Calculated properties

Within DFT-PBEsol, zincblende GaN with 50% In cation substitution (fully relaxed Ga24In24N48 supercell, one special quasi-random structure) (remark: not checked against measurements) is found to have a unit-cell dimension a of 4.739 Å.
A Zn atom (bonded to 4 O; 3.58 Å from the defect) at interstitial H (charge -1; as H on metal; nearest metals Zn at 1.6 Å, Zn at 1.6 Å, Zn at 2.6 Å, Zn at 2.8 Å and Zn at 3.5 Å) in amorphous Ga-Zn oxide (Ga:Zn = 1:2) was studied in DFT (r2SCAN) (remark: not checked against measurements; a learned potential made the glass; usually not the lowest form at this charge; includes a lasting rearrangement of the glass; without the cell's charged background, about 0.2 eV higher per unit of positive charge; with the core hole its sign may differ), where its Zn 1s BE shift (initial state only) vs. mean Zn BE of the defect-free film equals 0.03 eV and its defect-induced initial-state shift in the Zn 1s binding energy of the same atom equals -0.05 eV.
N on O's site in amorphous In-Ga oxide (In:Ga = 3:1) (at an O site originally bonded to Ga at 1.84 Å, Ga at 1.88 Å, In at 2.18 Å) was studied in DFT (r2SCAN) (remark: a learned potential made the glass; not checked against measurements, and a related check on crystals missed; a single hole may be bound too weakly; one site in one model), where its (0/+1) charge transition level below the CBM equals 0.25 eV, its (-1/0) charge transition level below the CBM equals 0.38 eV, its (0/+1) charge transition level above the VBM equals 1.03 eV and its (-1/0) charge transition level above the VBM equals 0.90 eV.
SiH2I2 adsorption on isolated single-layer h-BN without a substrate (adsorbed without dissociation, 0.74/nm²) was studied in r2SCAN+rVV10, where its E_def,surf equals 0.00 eV, its adsorbate deformation energy equals 0.00 eV, its adsorbate-slab interaction energy, excluding deformation energies equals -0.39 eV, its nonlocal dispersion component of E_ads equals -0.27 eV, its zero-point vibrational energy difference upon adsorption equals 0.01 eV and its highest harmonic ν̃ of the adsorbate equals 2261 cm⁻¹.
The reaction GeH4(g) + Cl* → H* + GeH3Cl(g) (exchange with a surface group; the two bonds swap partners) at a surface Si atom on Cl-terminated Si(001)-(2×1) under −3.0% in-plane strain (surface cell area 2.22 nm²) was studied in transition-state theory on RPBE//r2SCAN+rVV10 (remark: not checked against measurements), where its base-10 logarithm of the per-site rate (s⁻¹, per free site) of barrier crossing from the gas at 1 Torr and 400 °C equals -14.8, its base-10 logarithm of the per-site rate (s⁻¹, per free site) of barrier crossing from the gas at 1 Torr and 600 °C equals -10.7, its base-10 logarithm of the per-site rate (s⁻¹, per free site) of barrier crossing from the gas at 1 Torr and 800 °C equals -8.0 and its base-10 logarithm of the per-site rate (s⁻¹, per free site) of barrier crossing from the gas at 1 Torr and 1000 °C equals -6.2.
Within PBE0-D3(BJ)//ωB97X-D3(BJ), the gas-phase DEA reaction FNO2 + e⁻ → FNO + O⁻ (remark: not checked against measurements) is found to have a 0 K thermochemical threshold energy of 1.76 eV.
An O atom (bonded to 1 In, 1 Ga and 2 Zn; 3.43 Å from the defect) at interstitial H (charge -1; as a hydroxyl; nearest metals In at 2.5 Å, Zn at 2.7 Å, In at 2.8 Å, In at 2.8 Å and In at 3.1 Å) in a-In–Ga–Zn–O with cation ratio In:Ga:Zn = 2:1:3 was studied in LAK on r2SCAN geometries (remark: such values missed their lab check; a learned potential made the glass; it may ionize in a larger cell; metals trap two of the electrons, and in HSE06 such forms are almost never as stable as charge +1; includes a lasting rearrangement of the glass), where its C_Q(¹⁷O) equals -2.49 MHz.
Within LAK + Boltzmann transport with a constant mean free path, BaPd2As2 (space group I4/mmm) (r2SCAN structure) (remark: not checked against measurements) is found to have a transverse orbital magnetoresistance Δρ/ρ at Bλ = 100 T nm (averaged over three axes) of 5.2 %, a transverse orbital magnetoresistance Δρ/ρ at Bλ = 1000 T nm (averaged over three axes) of 75 %, an orbital magnetoresistance with field parallel to current (average of three axes, B times mean free path = 100 T nm) of 1.9 % and an orbital magnetoresistance with field parallel to current (average of three axes, B times mean free path = 1000 T nm) of 24 %.
An O atom (bonded to 2 In, 1 Ga and 1 Zn; 3.43 Å from the defect) at an O vacancy holding one H (charge -1; as H on metal; the missing O was bonded to 3 In; nearest metals In at 1.6 Å, In at 1.9 Å, In at 2.1 Å, Zn at 3.0 Å and Zn at 3.3 Å) in InGaZnO4 in a low-density amorphous state at 4.75 g/cm³ was studied in DFT (r2SCAN) (remark: not checked against measurements; a learned potential made the glass; it may ionize in a larger cell; metals trap two of the electrons, and in HSE06 such forms are almost never as stable as charge +1; without the cell's charged background, about 0.2 eV higher per unit of positive charge; with the core hole its sign may differ), where its O 1s BE shift (initial state only) vs. mean O BE of the defect-free film equals 0.41 eV and its defect-induced initial-state shift in the O 1s binding energy of the same atom equals -0.06 eV.
The reaction [C3H8N]* + Hf(NMe2)4 → NMe2* + [C3H8N]Hf(NMe2)3* (Hf(NMe2)4 = tetrakis(dimethylamido)hafnium) at a full inhibitor layer of trimethylamine (bound by NMe3 → C3H8N* + ½ H2; 3.2 per nm²), less one molecule per cell, on bare Ru(0001) (1.57 nm² cell) was studied in r2SCAN+rVV10 (remark: not checked against measurements), where its reaction energy to the adsorbed products, relative to the separated reactants equals -0.39 eV.
Within DFT-PBEsol, ZrPdSi (space group Pnma) (DFT-r2SCAN optimised structure, b_0 < a_0 < c_0) is found to have a product of bulk resistivity and electron mean free path for current along a, with constant mean free path of 149 ×10⁻¹⁶ Ω m², a b-axis ρ₀λ figure of merit in the constant-mean-free-path approximation of 107 ×10⁻¹⁶ Ω m², a c-axis ρ₀λ figure of merit in the constant-mean-free-path approximation of 162 ×10⁻¹⁶ Ω m² and a constant-mean-free-path ρλ (harmonic mean over the three principal axes) of 135 ×10⁻¹⁶ Ω m².
A freestanding 0.67 nm thick membrane with (110) surface orientation, made of Mo (space group Im-3m) (thickness of 3 atomic planes) was studied in PBEsol on rescaled r2SCAN geometries (remark: this method missed its lab check on elements' work functions), where its work function equals 4.80 eV.
Within PBEsol on HSE06 geometries, the model's 3 O atoms bonded to one C and one Si in the amorphous SiO2 in a stack of SiO2/4H-SiC (polar faces) (remark: atoms' shifts narrowly missed their lab check; one small model of the interface) is found to have a mean initial-state ΔBE(O 1s) relative to the a-SiO2 interior average of 0.67 eV, a min ΔE_B(O 1s, initial state) relative to the amorphous SiO2 interior mean of 0.62 eV and a highest initial-state O 1s CLS from the average line in the interior of the amorphous SiO2 of 0.73 eV.
the gas-phase reaction SnHEt3 → SnEt3 + H was studied in PBE0-D3(BJ), where its bond dissociation enthalpy (BDE) at 298 K equals 304.4 kJ/mol and its reaction entropy change at 298 K, 1 bar equals 109 J/(mol K).
Within DFT (r2SCAN), the Cl–vacancy complex in Ta (space group Im-3m) (Cl in 5-fold Ta coordination) (remark: not checked against measurements) is found to have a binding energy of interstitial chlorine to the vacancy excluding ZPE (positive for attraction) of 3.05 eV and a binding energy E_b between the vacancy and the Cl interstitial (zero-point vibrations included, positive if binding is favourable) of 3.07 eV.
A defect pair of nitrogen replacing oxygen and tin replacing silicon in quartz (SiO2) (space group P3_221) (charge 0, spin 1/2, about C1 symmetry, nucleus: O with 1 Si at 1.60 Å and 1 Sn at 1.92 Å, 3.12 Å from the atom with the most spin) was studied in DD-PBE0 on HSE06 geometries, where its isotropic hyperfine parameter a for ¹⁷O equals -4.13 MHz, its ¹⁷O anisotropic HFCC A_aniso (A∥ = A_iso + 2A_aniso) equals -1.60 MHz, its oxygen-17 quadrupole coupling constant (QCC) equals -5.77 MHz and its Voronoi atomic spin population ρ equals 0.008 electrons.